First-principles data

| compound | symmetry | system | functional | remark | result |
|---|---|---|---|---|---|
| Al1 As1 In1 Sb1 | P3m1 | neutral In antisite on the Al site, 36-atom supercell | DFT-HSE06 | - | calculated largest Eg near the Fermi energy 0.562 eV; calculated energy separation between the highest filled and lowest empty states 0.562 eV |
| In3 Ir1 Rh1 Ti3 | P6̄ | neutral Rh antisite on the In site, 24-atom supercell | LDA+SOC | - | density of states within about 0.4 eV of the Fermi energy 0.704 states/eV per atom |
| Al1 Mo1 Rh2 | P4/mmm | - | MACE-MPA-0 (machine-learned potential) | - | softest optical mode frequency at q = 0 (negative if unstable) 103.5 cm^-1 |
| Fe5 Ge1 Ni6 | - | (001)-oriented film, about 10 Å thick, orientation given in the ordered crystal's axes, with chromium in place of the outermost iron | DFT-PBEsol | - | mean nearest-neighbour distance 2.446 angstrom; separation of the outermost nuclei along the surface normal 9.183 angstrom; nearest-neighbour distance from a substitution site to the rest of the slab 2.501 angstrom |
| PtAg | - | (110) film, about 8 Å thick ({100} on the underlying cubic axes) | DFT-HSE06 | - | electron work function 4.84 eV |
| B2 LuCd | - | (110) face, 15.3 Å slab | rMS-RPBEl | - | electron work function 3.66 eV |
| C3 Si1 Ti1 W1 | P3m1 | (112̄0) face, 6.3 Å slab | r²SCAN+SOC | - | electron work function 4.06 eV |
| rutile molybdenum dioxide | P4₂/mnm | (101) face, 5.2 Å slab | vdW-DF2 | doubtful: it includes the strain energy of another functional's geometry | surface energy 1.12 J m-2 |